compound, symmetry, functional, E_form [eV/atom], experiment
WO3, R3c, r2SCAN+U, -2.20, "WO3 (monoclinic, P21/c): formation enthalpy -842.7 kJ/mol (298 K)"
Y9Hf10N20, P-1, r2SCAN meta-GGA, -1.96, -
YAgOTe, P4/nmm, r2SCAN meta-GGA, -2.04, -
Zr16Al4C13S7, P3m1, r2SCAN meta-GGA, -1.20, -
TmP, Fm-3m, r2SCAN meta-GGA, -1.86, -
Cs2Yb6Au2SnSb3, P4mm, r2SCAN+rVV10, -0.95, -
LiSr4GdAg6(AsO4)6, P-1, r2SCAN meta-GGA, -1.77, -
Mn5Si3B, P63/mcm, r2SCAN meta-GGA, -0.35, -
Al2SnTe, I-42d, r2SCAN+rVV10, -0.14, -
NdOBr, P4/nmm, r2SCAN+rVV10, -3.21, -
Ca5Y2O7, I4/mmm, HSE06 hybrid DFT, -2.95, -
HgTe, Pa-3, r2SCAN+rVV10, -0.12, HgTe (F-43m): formation enthalpy -7.6 kcal/mol (298 K)